In the lab, Ga0.75Al0.25As (alloy, F-43m) shows a band gap of 1.81 eV (film, 300 K, direct, reflectivity). According to BEEF-vdW, orthorhombic AlAs4Ga3 (space group Pmm2) has a calculated direct gap Eg,dir of 0.458 eV.
At the AM05 level, alpha-GeTe (shear strain of +1.5% between the [0001] and [1-100] directions) shows a calculated direct gap Eg,dir of 0.538 eV.
According to WC, orthorhombic AgCdCsSe2 (space group Cmme) has a calculated energy gap of 1.50 eV.
According to TM, tetragonal TaTi3 (space group I4/mmm) has a mean density of states in a window of roughly ±0.2 eV centred on EF of 1.548 states/eV per atom and an average electron speed at the Fermi level of 2.966 10⁵ m/s.
According to r2SCAN, orthorhombic CNNb2 (space group Pmma) has an E_form of -0.96 eV per atom.
At the HSE06 level, hexagonal AgCuZn2 (space group P63/mmc) shows a mean density of states in a window of roughly ±0.2 eV centred on EF of 0.296 states/eV per atom.
According to HSE06, MgO2 (space group Pa-3) has a lowest Γ-point phonon frequency excluding acoustic modes (imaginary reported as negative) of 228.6 cm⁻¹.
At the PET-OMat-S (machine-learned potential) level, kesterite Ag2S4SiZn (+0.8% [110] uniaxial strain) shows an energy difference ΔE with respect to the unstrained lattice of 0.243 meV/atom and a stress along the uniaxial loading direction (positive for tension) of 0.477 GPa.
According to r2SCAN-L, cubic BiIrTi6 (space group Pm-3) (remark: doubtful: it includes the strain energy of another functional's geometry) has an E_form of -0.32 eV per atom.
According to PBEsol, CuAl2-type CuIn2 (space group I4/mcm) (shear strain of +1.5% between the [001] and [100] directions) has a lowest Γ-point phonon frequency excluding acoustic modes (imaginary reported as negative) of 73.47 cm⁻¹.
At the MACE-MPA-0 (machine-learned potential) level, monoclinic Pb2SSe2Sn2Te (space group Cm) shows an atomic volume of 29.9 A^3/atom.
According to HSE12s, rhombohedral CaSiZn2 (space group R-3m) has a mean density of states in a window of roughly ±0.2 eV centred on EF of 0.365 states/eV per atom and an average electron speed at the Fermi level of 7.350 10⁵ m/s.
At the SevenNet-l3i5 (machine-learned potential) level, trigonal As2LaMg2 (space group P-3m1) shows a lowest Γ-point phonon frequency excluding acoustic modes (imaginary reported as negative) of 82.05 cm⁻¹.
According to HISS, tetragonal Co2NiPt (space group I4/mmm) (remark: without LO-TO splitting) has a highest phonon wavenumber at q = 0 (without LO–TO splitting) of 228 cm⁻¹.
At the r2SCAN level, W3Nb (space group Cmcm) shows an atomic volume of 16.3 A^3/atom.
At the SOGGA level, tetragonal AlNbTa (space group I4mm) shows an E_form of -0.13 eV per atom.